DFT results

| Compound | Symmetry | Method | Net moment [μB per atom] |
|---|---|---|---|
| tetragonal BaGe2 | P42/mmc | r2SCAN meta-GGA | 0.00 |
| monoclinic TlRh2SbO6 | C2/m | r²SCAN+rVV10 | 0.00 |